amorphous indium gallium zinc oxide with an atomic ratio of In:Ga:Zn = 5:1:3, In atom (bonded to 6 O at 2.13 to 2.38 Å), quenched sample no. 1, free of defects / LAK on r2SCAN geometries (remark: such values missed their lab check, which had only other elements; a learned potential made the glass) / ¹¹⁵In quadrupolar coupling constant C_Q: 186 MHz